DFT results

- CuGa$_{2}$AsSe$_{2}$(110) slab (Cmc2$_{1}$), 11.9 Å thick layer: PBEsol calculated band gap 0.67 eV
- Pb$_{3}$SnSe$_{3}$Te (Amm2), Na$_{\mathrm{Pb}}$ (next to 4 Se and 2 Te), 1 of 12 replaced: r2SCAN lattice constant a 4.383 Å, lattice constant b 12.46 Å, lattice constant c 8.737 Å, mean distance from the doped site to its 6 nearest neighbours 3.131 Å, change in volume per atom -1.336 %
- lithium ferrophosphate (Cmcm), Cu$_{\mathrm{Fe}}$, 1 of 4 replaced: r2SCAN net spin moment of the cell 13 μB, largest spin moment on one atom 3.673 μB
- MgPd$_{2}$Ga (P6$_{3}$/mmc): r2SCAN lattice constant a 4.259 Å, lattice constant c 8.428 Å